Calculated properties

When a surface Ni atom (bonded to 6 Al and 4 Ni, and to Si of the adsorbate; 0.1 Å below the adsorbate-free surface's top heavy atom) beside reacted SiMeCl3 (split into CH3Cl2Si (on Ni) and Cl (on Al and Ni)) on clean NiAl(110) (at a coverage of 1.08/nm²) is calculated with r2SCAN on r2SCAN+rVV10 geometries (remark: other products may be lower), the ground-state QTAIM charge of Ni is -1.95 e and the Bader charge of Ni with the core hole (hole charge included) is -1.14 e.